With HSE06 hybrid DFT, we obtain for N on O's site next to N on O's site in rutile SnO2 (P42/mnm) (charge 0, spin 1, about C2h symmetry, nucleus: Sn with 5 O at 2.04 to 2.08 Å and 1 N at 2.11 Å, 2.11 Å from the atom with the most spin, mean of 4 alike) a net spin within the atom's Voronoi cell of -0.005 electrons, a local s-channel spin population (PAW-sphere projection) of -0.008 electrons, a spin-up minus spin-down p occupation in the atom's PAW sphere of -0.009 electrons, a d-projected spin magnetization within the atom's PAW sphere of 0.002 electrons and a f-orbital spin population in the atom's PAW sphere of 0.004 electrons. With r2SCAN with a full core hole, we obtain for the O atom (of those within 4 Å) whose 1s level changes most at an O vacancy (charge +2) in non-crystalline In-Zn oxide of metal composition In:Zn = 5:1 (remark: such values missed their lab check; a learned potential made the glass; some sites aren't minima in HSE06; some sites include a lasting rearrangement of the glass) a photon energy at which the O K-edge absorption cross-section rises to 0.25 Mb (mean of 34 sites, 1 eV broadening, calibrated on the experimental ZnO peak) of 531.22 eV, a minimum O K-edge absorption onset over 34 sites (cross-section threshold 0.25 Mb, 1 eV broadening, calibrated to the measured ZnO peak) of 530.05 eV, a 34-site maximum of the O K-shell photoabsorption threshold Eth (0.25 Mb crossing, 1 eV smearing, calibrated to the experimental ZnO peak position) of 531.79 eV, a variability (1 SD) of the O K-edge absorption threshold across 34 sites of 0.35 eV, a photon energy at which the O K-edge cross-section first reaches 0.25 Mb, averaged over the 4 sites bonded to 2 In and 1 Zn (1 eV broadening, calibrated to the measured ZnO peak) of 531.25 eV and an onset energy E_onset of the O K absorption edge at 0.25 Mb (average of the 7 sites with a first coordination shell of 3 In, 1 eV broadening, calibrated against the measured ZnO peak) of 530.80 eV. Calculations on the encounter complex of the gas-phase protolysis AlH(CH3)2 + (CH3)2NNH2 → AlH(CH3N(CH3)NH)(CH3) + CH4 (calculated as a singlet) with ωB97X-D3(BJ) yield an Al–C distance (bond broken in the reaction) of 1.98 Å, a Mayer bond order of the reaction's scissile Al–C bond of 1.03, a H–N distance (bond broken in the reaction) of 1.02 Å, a Mayer bond order of the reaction's scissile H–N bond of 0.97, an Al–N distance (bond formed in the reaction) of 2.05 Å and a MBO of the Al–N bond that forms in the reaction of 0.52. Calculations on an O atom (bonded to 4 Zn; 3.26 Å from the defect) at an O vacancy holding one H (charge +1; as H on metal; the missing O was bonded to 4 Zn; nearest metals Zn at 1.9 Å, Zn at 1.9 Å, Zn at 2.1 Å, Zn at 2.6 Å and Zn at 3.2 Å) in non-crystalline In-Zn oxide of metal composition In:Zn = 1:5 with r2SCAN meta-GGA (remark: such values missed their lab check; a learned potential made the glass; the sign means little, as η is near 1) yield a C_Q(¹⁷O) of 2.59 MHz and an EFG asymmetry parameter η of 0.93. With PBEsol with a finer k-mesh on r2SCAN+rVV10 geometries, we obtain for a short-circuited TiN(111)/Hf0.5Zr0.5O2(001)/TiN(111) capacitor with a polar Pca2_1 film and Ti-terminated electrodes (8 cation planes thick, ordered alloy, at -1% biaxial strain, rock-salt TiN strained to fit the film, abrupt single-domain model, polarization counted from cubic fluorite) (remark: the same calculation in r2SCAN+rVV10 missed its lab check; includes any change in the interface's bonding) a switching-induced shift of the electron injection barrier (P away from minus toward the electrode) of -0.05 eV. With transition-state theory on HSE06-D3(BJ)//r2SCAN+rVV10, we obtain for the etch step (*C)3Si• + CHF3(g) → (*C)3SiF + CHF2(g) (the dangling bond taking F from CHF3) on 4H-SiC(0001) with a monolayer of H (one on each outermost Si atom) (0.98 nm² supercell) (remark: this method missed its lab check on barriers; on the hexagonally stacked one of this polytype's two terraces; semilocal DFT tends to lower or remove radicals' barriers) a log10 reaction rate (s⁻¹ per free site, from gas, 1 Torr, 25 °C) of -15.2, a log10 reaction rate (s⁻¹ per free site, from gas, 1 Torr, 250 °C) of -7.4, a log10 reaction rate (s⁻¹ per free site, from gas, 1 Torr, 600 °C) of -3.0 and a log base 10 of the per-second reaction rate constant of the adsorbed species at 25 °C of -6.9. With rev-vdW-DF2, we obtain for the reaction Ni(tmeda)Cl2* + AlH3* → Ni(tmeda)Cl* + AlH3Cl* on Al-terminated NiAl(100) (tmeda: tetramethylethylenediamine) a Ni-Cl separation at the saddle point for the dissociating bond of 3.46 Å, a dTS(Cl-Al), forming bond of 3.53 Å, a modulus of the imaginary harmonic frequency of the transition structure on a rigid slab of 67 cm⁻¹, a Bader charge on the adsorbate in the transition state (net) of -3.69 e and a ZPE(TS) − ZPE(reactant state) of -0.02 eV. With DFT (PBEsol), we obtain for the band of the Si-H stretch of SiH bonded to two Ge and Si (one mode per cell) at the reacting site after the step AsH3(g) → AsH2* + H* (at the two atoms of one dimer (bare Si and bare Si)) on clean Si0.25Ge0.75(001)-2×1 slab (2.5 nm² supercell) (remark: not checked against measurements; the product may have lower forms) an IR intensity per cell with the field normal to the surface of 11 km/mol. Calculations on the C–Sr complex (C_O–Sr_Zr) in monoclinic ZrO2 (charge +1, spin 1/2, on the O site with 3 Zr at a mean 2.09 Å, about C1 symmetry, nucleus: O with 1 C at 1.44 Å and 4 Zr at 2.24 to 2.71 Å, 1.44 Å from the atom with the most spin) with r2SCAN on HSE06 geometries (remark: this charge is never the stable one) yield a ¹⁷O quadrupolar coupling constant CQ of -6.48 MHz and a net spin within the atom's Voronoi cell of 0.060 electrons. With r2SCAN meta-GGA, we obtain for the (100) surface of Si2N2O (Cmc21) (sinoite structure, axes c < b < a, 17.8 Å slab, relaxed in the 1×1 cell, a cut that shares one atomic plane's atoms between the two sides, with O outermost on both sides, for the N atom 1.67 Å below the outermost atom) (remark: may depend on the slab's thickness; the clean faces are a reconstruction, which may need heat to form; the slab may have begun to change phase, so it may depend on the thickness) an out-of-plane displacement Δz from the bulk site (positive outward) of 0.26 Å, an in-plane displacement from the bulk position of 0.55 Å, a net Bader charge of -2.32 e and a nearest N–Si separation of 1.726 Å. With DFT (PBEsol), we obtain for substitutional Sn on the Pd site at the 1/2⟨110⟩ edge dislocation in Pd (Fm-3m) (dislocation with b = 1/2⟨110⟩ lying along ⟨112⟩ in the (111) slip plane, defect–image distance 9.5 Å along the line) (remark: the same calculation in r2SCAN missed its lab check in other metals) a binding energy to the dislocation (positive = attractive) of 0.20 eV. With harmonic transition-state theory on optB88-vdW//rev-vdW-DF2, we obtain for the dissociation of cyclo[CH(SiI)CHCHCHCH]* into cyclopentadienyl* and SiI* on the Si-terminated (021) surface of ZrSi2 (axes c < a < b) (remark: the same calculation in rev-vdW-DF2 missed its lab check on barriers) a log10 k_fwd (s⁻¹) at 200 °C of 11.6, a log10 k_fwd (s⁻¹) at 300 °C of 12.0, a log10 k_fwd (s⁻¹) at 400 °C of 12.3 and a log₁₀(k_−1/s⁻¹), reverse step, per site with θ = 1 for each reacting adsorbate, T = 300 °C of 6.2. Calculations on a C atom (bonded to 3 C and Ga; one of 3 alike) of intact adsorbed Ga(tBu)3 on (101) face of alpha-cristobalite SiO2 carrying 4.9 hydroxyls per square nanometre as single silanols (at a coverage of 0.61/nm²) with HSE06 ΔSCF on r2SCAN+rVV10 geometries (remark: its lab check passed, but had no case like this) yield a C 1s BE (vs. E_vac of the adsorbate-free surface, one-point calibration to experiment) of 288.87 eV. With PBEsol ΔSCF on r2SCAN geometries, we obtain for the F–Hf complex (F_O–Hf_Al) in alpha-Al2O3 (R-3c) (charge -2, atom: Al with 1 F at 1.82 Å and 5 O at 1.96 to 2.10 Å, 1.8 Å from the defect) (remark: such values missed their lab check, which had only other elements) an Al 2p core-level shift (CLS) referenced to the ideal bulk crystal of -1.84 eV. Calculations on Ti:Hf0.25Zr0.75O2 in the antipolar Pbca phase, 6.25 cation% Ti (zero stress, one Zr23Hf7Ti2O64 special quasirandom structure (SQS)) with r2SCAN+rVV10 (remark: not checked against measurements) yield a shortest cell edge in the pseudocubic setting of 5.002 Å, an intermediate-length cell edge in the pseudocubic setting of 5.060 Å and a longest pseudocubic lattice parameter of 5.233 Å. With HSE06-D3(BJ)//r2SCAN+rVV10, we obtain for the reaction Ni(HCOO)2* → Ni vacancy + Ni(HCOO)2(g) at a top Ni atom (originally bonded to 5 F) on NiF2 (110) (surface unit cell of 1.20 nm²) (remark: not checked against measurements; another spin state is close in energy) a ΔE_des of the etch product of 5.32 eV. Calculations on the etch step (*Ge)(*GeH)2GeI + HI(g) → (*GeH)2GeI2 + *GeH (HI breaking the Ge-Ge back bond) on Ge(110), with one H on each top Ge atom (1.36 nm² cell) with r2SCAN+rVV10 (remark: its k-points omit Γ, so the gap may be too wide) yield a vacuum-referenced highest occupied eigenvalue of the slab prior to the step of -5.19 eV and a lowest unoccupied level of the slab relative to the vacuum level before reaction of -3.13 eV. With harmonic transition-state theory on rev-vdW-DF2, we obtain for the reaction MoH2Cp2* → MoH2(cyclo[CCHCHCHCH])(Cp)* + H* on Mo(321) precovered with 10.8 H per nm² (1.67 nm² surface supercell) (remark: this method missed its lab check on clean surfaces' barriers; may be too fast, as any rise to the separated fragments isn't counted) a log10(reaction probability per collision from the gas) at 300 °C, site blocking by the layer ignored of 0.0. With r2SCAN ΔSCF on r2SCAN+rVV10 geometries, we obtain for a C atom (in C3H10NSi; bonded to 3 H and Si; one of 3 alike) of reacted SiMe3(NHSiMe3) (split into C3H9Si (on Si) and C3H10NSi (on Si)) on clean (010)-oriented NiSi surface (Pnma convention, b shorter than a and c) (at a coverage of 0.44/nm²) (remark: not checked against measurements; the thin slab distorts; the surface is metastable, as it has a lower form; other products may be lower) an initial-state part of the C 1s shift (relative to C bonded to 3 H and Si in gaseous SiMe3(NHSiMe3), after adding the adsorbate-free surface's work function) of 0.73 eV. Calculations on sp²-bonded a-BN with one extra Ag atom (total charge +1, EF halfway between the band edges, sample mean over cells with the metal at each cell's lowest-energy site) with HSE06 on r2SCAN geometries (remark: not checked against measurements; the glass is a bond-switching model; the glass settled further in some cells) yield a solution energy relative to a free Ag atom of -1.51 eV. Calculations on the band of the rock of CH3 bonded to Si (the highest in wavenumber of 3 such; 3 modes per cell) at the reacting site after the step O-H* + SiMe3(NMe2) → O-SiMe3* + HNMe2 on β-Si3N4(0001) functionalized with OH at 6.0/nm² and NH at 6.0/nm² (1.5 nm² supercell) with DFT (PBEsol) (remark: not checked against measurements; the product may have lower forms; rough, from few k-points) yield a sum of the two in-plane components of the infrared intensity per cell of 320 km/mol. Calculations on the dissociation of aqueous [Co(C2H4NO2)(H2O)4]²⁺ into [Co(C2H4NO2)(OH)(H2O)3]⁺ and H⁺ (ligand, in any protonation state: glycinate) with ωB97M-V/C-PCM//B3LYP-D4 with no outer waters and a literature proton hydration energy (remark: the same calculation in ωB97M-V/SMD missed its lab check) yield a dissociation constant (pKa, 25 °C) of -5.8. Calculations on the (110) surface of RuO2 (P42/mnm) (tetragonal rutile structure, 15.8 Å slab cleaved where the atomic layers lie 0.70 Å apart, both surfaces ending in O, optimized (1×1) geometry, O site 1.12 Å inward from the outermost surface atom) with r2SCAN meta-GGA yield an out-of-plane displacement Δz from the bulk site (positive outward) of 0.05 Å, an in-plane displacement from the bulk position of 0.03 Å, a net Bader charge of -0.94 e and a nearest O–Ru separation of 1.969 Å. With r2SCAN meta-GGA, we obtain for Li at the Ru position in RuTi (Pm-3m) a Bader charge on Li of 0.81 e, a local magnetic moment on Li of 0 Bohr magnetons, a V_rel of 0.4 Å3, a nearest Li–Ti separation of 2.65 Å and a nearest Li–Ru separation of 3.05 Å. Calculations on a Zn atom (bonded to 4 O; 3.78 Å from the defect) at an O vacancy holding one H (charge +1; as H on metal; the missing O was bonded to 3 In; nearest metals In at 1.7 Å, In at 2.0 Å, In at 3.3 Å, Zn at 3.5 Å and In at 3.6 Å) in non-crystalline In-Zn oxide of metal composition In:Zn = 2:1 with r2SCAN meta-GGA (remark: not checked against measurements; a learned potential made the glass; includes a lasting rearrangement of the glass; without the cell's charged background, about 0.2 eV higher per unit of positive charge; with the core hole its sign may differ) yield a ΔEB(Zn 1s, initial state) with respect to the pristine-film Zn average of 0.30 eV and an initial-state Zn 1s core-level shift (CLS) from the same atom's binding energy in the pristine structure of 0.02 eV. With ωB97X-D3(BJ), we obtain for the post-reaction complex of the gas-phase protolysis Pt(CH3O)F5 + CH3OH → Pt(CH3O)2F4 + HF (on the triplet surface) a Pt–F distance (bond broken in the reaction) of 3.67 Å, a Mayer bond order of the reaction's scissile Pt–F bond of 0.03, a H–O distance (bond broken in the reaction) of 2.95 Å, a Mayer bond order of the reaction's scissile H–O bond of 0.00, a Pt–O distance (bond formed in the reaction) of 1.97 Å and a MBO of the Pt–O bond that forms in the reaction of 0.68. Calculations on the Al–N complex (Al_Ge–N_O) in α-quartz GeO2 (most stable geometry for each charge state) with DD-r2SCAN (remark: the supercell may bias an open shell's anisotropy; depends on the cell's size; not checked against measurements) yield a lowest principal value of the force dipole tensor at defect charge q = +1, Fermi level at the top of the valence band (positive when it dilates the crystal) of -16.6 eV, a median eigenvalue of Pij for q = +1 and EF = Ev (positive = lattice expansion) of 4.2 eV and a maximum principal elastic dipole, charge +1, EF − E_VBM = 0 (positive for expansion) of 6.3 eV. With RPBE, we obtain for diffusion of the pair of substitutional C and a vacancy on N sites in bulk WC-type TaN (remark: not checked against measurements) a migration energy barrier of 3.98 eV. Calculations on ZrSSe (S-Zr-Se upward) on SnS2, AbC CaB stacked heterobilayer (bottom-up stacking notation, uppercase anions, strained into a commensurate 1×1 cell) with HSE06-D3(BJ) on r2SCAN+rVV10 geometries (remark: not checked against measurements) yield an electrostatic potential jump from the vacuum below to the vacuum above of -110.3 mV. With r2SCAN+rVV10, we obtain for ZrO2:(Al,Ta) in the polar Pca2₁ phase, on 6.25% and 6.25% of cation sites respectively (εxx = εyy = -2% referred to the polar phase's (001) plane, this phase's own lowest-energy orientation, one SQS realization, Zr28Al2Ta2O64) an average Bader charge of Al of 2.60 e, an average Bader charge of Zr of 2.69 e, an average Bader charge of Ta of 3.03 e and an average Bader charge of O of -1.35 e. Calculations on bilayer CdBr2 in antiparallel alignment as it slides from the AbC AcB to the AbC BaC configuration (stacking listed bottom to top, anions in uppercase) with r2SCAN+rVV10 (remark: not checked against measurements) yield a change in the electrostatic potential discontinuity, top-side minus bottom-side vacuum of 12.2 mV, a 2D switchable OOP polarization (half the absolute change in dipole moment per area) of 0.054 pC/m, an interlayer BE of 11.76 meV/Å^2, a potential energy barrier for sliding one layer over the other of 13.69 meV per unit cell, an areal sliding energy barrier of 1.006 meV/Å^2 and a max. interlayer shear stress of 223 MPa. Calculations on Si on B's site next to a vacancy of N in BN (F-43m) (charge 0, spin 1, about C3v symmetry) with PBEsol on HSE06 geometries yield a net unpaired spin on all boron atoms combined of 1.19 electrons, a net unpaired spin on all nitrogen atoms combined of 0.45 electrons and a net unpaired spin on all silicon atoms combined of 0.36 electrons.